compound	space group	system	theory	result
VNbWC3	I4mm	-	MACE-MPA-0 (machine-learned potential)	highest Gamma-point phonon wavenumber of the calculated cell 718.2 1/cm
trigonal ZrPd2O6	P-31m, #162	+1% uniaxial deformation along [1-100]	r²SCAN	a 5.128 Å; lattice parameter c 4.503 Å; D_calc 6.517 g cm⁻³; average nearest-neighbour interatomic distance 2.003 Å; minimum first-shell distance around Pd 1.989 Å; first-shell Pd bond distance (max.) 1.993 Å
tetragonal Mn2AlGe	I4mm, #107	-	PET-OMat-S (machine-learned potential)	formation enthalpy -0.2 eV atom⁻¹
orthorhombic IrGa	Pnma, #62	-	HSE	N(E) within ~0.4 eV of E_F 0.454 states/eV per atom